{"compound": "Zr2Mo3Al", "space_group": "No. 166", "system": "in the unit cell of Zr2V3Al", "method": "DFT (r2SCAN)", "phonon-limited in-plane resistivity ρab at 300 K [μΩ·cm]": 15.24, "ρph(300 K) along c [μΩ·cm]": 29.41, "electron-phonon interaction constant lambda": 0.440, "electron mean free path at 300 K [nm]": 5.561}